Computed values

vdW-DF2 gives Al2TeSe [P-6m2] a heat of formation of -0.71 eV per atom.
PBEsol predicts that AlYZn2 [Fm-3m] has a heat of formation of -0.32 eV per atom.
r2SCAN+D3(BJ)-ATM predicts that C13H10N4O5 [C2] has a heat of formation of -0.18 eV per atom.
MS1 gives TiFeAs [P-62m] (remark: doubtful: a missing or small moment may come from starting with too little spin, or none) a heat of formation of -0.67 eV per atom.
MS2 gives SnS [Pm-3m] a heat of formation of -0.17 eV per atom. Experiment gives SnS (Pnma) a formation enthalpy of -100.4 kJ/mol (298 K, marked uncertain).
r2SCAN+SOC gives Hf4MoIr3 [I4/mmm] (remark: doubtful: it includes the strain energy of another functional's geometry) a heat of formation of -0.88 eV per atom.
MACE-MPA-0+D3(BJ) (machine-learned potential) gives Sc3SbSe2Te4 [Pm] a heat of formation of -1.07 eV per atom.
MS2 gives Zr2IrNiGe4 [Pm] (remark: doubtful: it includes the strain energy of another functional's geometry) a heat of formation of -0.51 eV per atom.
PBEsol predicts that Hf4Zr4CN [C2/m] has a heat of formation of -0.60 eV per atom.
HSE06+D3(BJ) predicts that Sn2C3 [Imma] (remark: doubtful: it relaxed to a cell whose proportions differ from the given one's by over 8%) has a heat of formation of 1.14 eV per atom.
r2SCAN gives PbSiP2 [I-42d] a heat of formation of -0.07 eV per atom.
LDA gives Sn2TiSSe5 [P3m1] a heat of formation of -0.61 eV per atom.
PBEsol gives MnRu3Ga4 [P4/mmm] a heat of formation of -0.26 eV per atom.
r2SCAN+D3(BJ) predicts that BaCdNH [P63mc] has a heat of formation of -0.25 eV per atom.
SevenNet-l3i5 (machine-learned potential) predicts that Y2Ag5Si2 [P4/mmm] has a heat of formation of -0.27 eV per atom.
RPA@r2SCAN predicts that rhombohedral NaN3 (remark: doubtful: it includes the strain energy of another functional's geometry) has a heat of formation of 0.02 eV per atom. As measured, it has a formation enthalpy of 5.1 kcal/mol.
r2SCAN predicts that Ba4Sr3MgGe4 [Pm] has a heat of formation of -0.63 eV per atom.
PET-OMat-S (machine-learned potential) predicts that WCrFe [Imma] has a heat of formation of 0.01 eV per atom.
r2SCAN predicts that Sn2Cd2Se3Te [C2/m] has a heat of formation of -0.46 eV per atom.
PBEsol gives NbCoNO [P4/nmm] a heat of formation of -0.86 eV per atom.
MACE-MPA-0 (machine-learned potential) gives UNi2B2C [I4/mmm] a heat of formation of -0.41 eV per atom.
MS0 gives TaV3Pd4 [Pmm2] a heat of formation of -0.31 eV per atom.
WC predicts that W3Ru3AgAl [Pmm2] (remark: doubtful: it includes the strain energy of another functional's geometry) has a heat of formation of 0.26 eV per atom.
HSE06 predicts that CaTa7O9 [P4/mmm] has a heat of formation of -2.32 eV per atom.